DFT results

Compound & Space group & Theory & Remark & Magnetization M [μB per atom] \\
\hline
Ag8 Hf1 Hg3 Se8 Sn3 Tc1 Te8 & C2 & r2SCAN+rVV10 & - & 0.00 \\
ordered Sr₀.₂₅Ca₀.₇₅Se & Cmmm & r2SCAN+rVV10 & - & 0.00 \\
Ga1 Ni2 Pd4 Si5 & Pmc2₁ & DFT (r2SCAN) & - & 0.00 \\
ordered Ta₀.₈Nb₀.₂C & I4/m & DFT (r2SCAN) & - & 0.00 \\
La6W7O30 & R-3 & r2SCAN+U & - & 0.00 \\
Br2 Cu1 O1 Y1 & P4/nmm & DFT (r2SCAN) & - & 0.00 \\
CaGaAlTe4 & I-4 & r2SCAN+rVV10 & - & 0.00 \\
Tc3Ge & C2/m & DFT (r2SCAN) & - & 0.00 \\
Ag1 S2 & Pnnm & r2SCAN+rVV10 & - & 0.00 \\
CsCl-type MgRh & Pm-3m & r2SCAN+rVV10 & - & 0.00 \\
RaCu9Al4 & I4/mcm & DFT (r2SCAN) & - & 0.00 \\
Bi4 Rb5 Se8 Te2 Y1 & R3̄m & r2SCAN+rVV10 & - & 0.00 \\
Hf1 N6 Ti4 & Cmcm & DFT (r2SCAN) & - & 0.00 \\
Br1 Hf1 I1 N2 Zr1 & P2 & DFT (r2SCAN) & - & 0.00 \\
Eu4 Hf13 N21 & P3 & DFT (r2SCAN) & the magnetic order is undecided & 0.66 \\
Cs8Na4La4H8OF14 & Pmm2 & r2SCAN0 & - & 0.00 \\